Calculated properties

In₄Pt₄Ba (P4₂/nmc, tetragonal) | r²SCAN | unscreened free-carrier plasma energy ħω_p 4.04 eV | smallest principal Drude plasma energy ħω_p 3.65 eV | first (lowest) plasmon energy 10.71 eV | −ε_1/ε_2 at 633 nm 0.56 | solar absorptivity of the opaque material 35 % | T_vis of a 10 nm film 32 %
Sn₂CdS₂Br₂ (C2/m, monoclinic) | r²SCAN+rVV10 | nearest-neighbour bond length d(Cd–S) 2.60 Å | nearest-neighbour bond length d(Sn–S) 2.64 Å | nearest-neighbour bond length d(Cd–Br) 2.83 Å